First-principles data

formula & space group & case & functional & Bader charge on Cl for defect charge state q = +1 [e] \\
\hline
cubic La2O3 & Ia-3 & point defect Cl_i & r2SCAN & -0.02 \\